Calculated properties

| formula | symmetry | system | theory | remark | result |
|---|---|---|---|---|---|
| (001)-oriented Sn₂Lu surface | #63 | 4.3 Å thin film | DFT-r2SCAN | - | density of states within about 0.2 eV of the Fermi level 0.218 states/eV per atom |
| MnLa₂KO₅ | #71 | - | r2SCAN-L | - | density of states within about 0.4 eV of the Fermi level 0.176 states/eV per atom; spin polarisation near the Fermi level 99.76 %; largest spin moment on one atom 3.669 μB |
| (100)-oriented GdFeO3-type bismuth manganite surface | - | 11.2 Å thin film | HISS | doubtful: this k-mesh is coarse for a metal | ionization potential 6.35 eV |
| ordered Hf₀.₂₅Zr₀.₂₅Ti₀.₅FeIrGa | #121 | - | DFT-HSE06 | - | formation energy -0.59 eV/atom |
| Co2AuTe4 | I41/amd | Se substituting for Te, 1 in 16 | r2SCAN+SOC | - | density of states within about 0.4 eV of the Fermi level 0.332 states/eV per atom |
| (112̄0)-oriented Ga₂InRhSc₄ surface | #166 | 7.1 Å thin film | r2SCAN+rVV10+SOC | - | computed band gap 0.00 eV |
| ZnLaF₅ | #15 | neutral interstitial copper (Cuᵢ), 28-atom simulation cell | DFT-PBEsol | - | net spin moment of the cell 1 μB; largest spin moment on one atom 0.245 μB |
| MgHgS2 | Cm | (010) surface, 4.1 Å film | MACE-MPA-0 (machine-learned potential) | - | surface energy 0.26 J/m2 |
| MgCdSSe | P3m1 | - | DFT-HSE06 | - | computed band gap 2.74 eV |
| ordered In₂BiSe₀.₂₅S₀.₇₅ | #21 | - | AM05 | doubtful: it includes the strain energy of another functional's geometry | energy of mixing from In2BiSe and In2BiS in the I41/amd structure 1.362 meV/atom |
| Ga2NP | Pmc21 | (110) surface, 12.1 Å film | HISS | - | electron affinity 3.58 eV |
| ZrTi3B2 | Cm | - | SevenNet-l3i5 (machine-learned potential) | - | formation energy -0.48 eV/atom |
| CuNiSc | #63 | - | PET-OMat-S (machine-learned potential) | - | volume 14.8 Å³/atom |
| Pt₅Ba₈ | #38 | neutral barium vacancy defect (VBa) (4-fold site), 26-atom simulation cell | DFT-HSE06 | - | density of states within about 0.4 eV of the Fermi level 0.515 states/eV per atom |
| ZnRuHf₂ | #123 | neutral hafnium vacancy defect (VHf), relative to the pure elements, supercell of 32 atoms | GAM | - | formation energy 3.82 eV |
| K2CaBr4 | C2/m | - | PET-OMat-S (machine-learned potential) | - | volume 35.6 Å³/atom |